DFT results

Calculations on CsLiPt (space group P6$_3$/mmc, #194) with PBE yield a density of 6.26 g/cm³, an energy above competing phases of 312 meV/atom and a cohesive energy of 2.72 eV/atom. Calculations on La$_2$CuInSe$_3$S$_2$ (space group Cmc2$_1$, #36) with r2SCAN+rVV10 yield a density of 6.11 g/cm³ and a cohesive energy of 4.88 eV/atom.